Formula & Symmetry & Case & Theory & Remark & Result \\
\hline
Hf2Au & I4/mmm & biaxially strained by +4.5% in the (001) plane, cell otherwise fixed & WC & - & calculated bandgap energy 0.00 eV \\
2H-aluminum nitride & - & biaxially strained by -2.4% in the (0001) plane, cell otherwise fixed & PBEsol+D3(BJ) & - & ΔE vs. the undeformed cell 20.93 meV atom⁻¹; avg. in-plane stress (+ = tension) -14.14 GPa \\
ThCr2Si2-type SrPd2Sb2 & I4/mmm & - & rev-vdW-DF2 & - & density of states N(E) averaged over approximately E_F ± 0.2 eV 0.394 states/eV per atom \\
MnGeO2 & P4mm & - & LDA & doubtful: it includes the strain energy of another functional's geometry & heat of formation -1.29 eV per atom \\
IrNiGe2 & Pmn21 & under biaxial strain of +1% in the (001) plane & PBE & doubtful & density of states N(E) averaged over approximately E_F ± 0.2 eV 0.205 states/eV per atom \\
LaAgSb2 & P4/nmm & - & PET-OMAD-S (machine-learned potential) & - & volume per atom 25.5 Å3/atom \\
germanium & - & atomically thin sheet & r2SCAN & - & average two-dimensional elastic modulus E_2D 58.50 N/m \\
K3Cl2Br & I4/mmm & +3% uniaxial strain along [110] & HSE06@PBE & - & calculated minimum direct energy gap 5.896 eV \\
NaH2As3O9 & P-1 & under biaxial strain of -0.5% in the (001) plane & r2SCAN+rVV10 & - & m_e* 0.51 m0 \\
TaWMoP3 & R3 & - & PBE & - & volume per atom 15.0 Å3/atom \\
AuBiSSe & R3m & at 3 gigapascals & PBEsol & - & volume per atom 27.8 Å3/atom \\
LiBaLuTeO6 & F-43m & - & LDA+U & - & m_e* 0.37 m0 \\